Calculated properties

VB2O4 in No. 14 by r2SCAN+U => density 3.88 g/cm³, signed distance to the hull of all other phases (positive above) 54 meV per atom
C14 Laves phase Mo2Ni3Si by r2SCAN meta-GGA => density 9.11 g/cm³, cohesive energy of the solid 5.33 eV/atom, N(E_F) 0.71 per eV per atom
Fe6CoRh4Ga in No. 47 by r2SCAN meta-GGA => density 9.41 g/cm³, cohesive energy of the solid 5.04 eV/atom, N(E_F) 0.289 per eV per atom
AgNOF4 in No. 14 by r2SCAN meta-GGA => density 3.56 g/cm³, signed distance to the hull of all other phases (positive above) -56 meV per atom, cohesive energy of the solid 2.91 eV/atom
Mg3NbO5 in No. 1 by r2SCAN meta-GGA => density 4.38 g/cm³, signed distance to the hull of all other phases (positive above) 45 meV per atom, cohesive energy of the solid 5.76 eV/atom
Cs2HgPb in No. 122 by r2SCAN meta-GGA => density 5.77 g/cm³, signed distance to the hull of all other phases (positive above) 54 meV per atom, cohesive energy of the solid 1.44 eV/atom, N(E_F) 0.48 per eV per atom
hcp Fe in No. 194 by r2SCAN meta-GGA => density 7.62 g/cm³, signed distance to the hull of all other phases (positive above) 168 meV per atom, cohesive energy of the solid 4.50 eV/atom, N(E_F) 1.04 per eV per atom [measured: density = 8.28 g/cm³ (ϵ (hcp), 300 K, high-pressure phase, extrapolated to zero pressure); Fe (bcc, Im-3m): cohesive energy = 4.28 eV per atom (extrapolated to 0 K)]
Tb2Ru2O7 in Fd-3m by r2SCAN meta-GGA => density 7.97 g/cm³, signed distance to the hull of all other phases (positive above) -17 meV per atom
FeTa3N6 in No. 1 by r2SCAN meta-GGA => density 9.16 g/cm³, signed distance to the hull of all other phases (positive above) 75 meV per atom, cohesive energy of the solid 6.70 eV/atom, N(E_F) 0.08 per eV per atom
Cr3Co2SiC in Fd-3m by DFT (PBEsol) => density 7.41 g/cm³, signed distance to the hull of all other phases (positive above) 23 meV per atom, N(E_F) 0.90 per eV per atom
MnTa19Nb4S16 in Pm by DFT-LDA => density 10.54 g/cm³, signed distance to the hull of all other phases (positive above) 67 meV per atom, N(E_F) 0.31 per eV per atom
LuMnB2 in No. 62 by r2SCAN meta-GGA => density 9.01 g/cm³, signed distance to the hull of all other phases (positive above) 49 meV per atom, cohesive energy of the solid 5.53 eV/atom, N(E_F) 0.17 per eV per atom
Nb2SiO7 in C2 by r2SCAN+rVV10 => density 4.45 g/cm³, signed distance to the hull of all other phases (positive above) 11 meV per atom, cohesive energy of the solid 6.79 eV/atom
In5BiSe in No. 2 by r2SCAN+rVV10 => density 7.47 g/cm³, signed distance to the hull of all other phases (positive above) 30 meV per atom, cohesive energy of the solid 2.81 eV/atom, N(E_F) 0.36 per eV per atom
Cu2NiWO5 in No. 11 by r2SCAN+U => density 6.13 g/cm³, signed distance to the hull of all other phases (positive above) 147 meV per atom
Ba2CuCoN2 in No. 57 by r2SCAN meta-GGA => density 5.85 g/cm³, signed distance to the hull of all other phases (positive above) 15 meV per atom, cohesive energy of the solid 4.22 eV/atom, N(E_F) 0.08 per eV per atom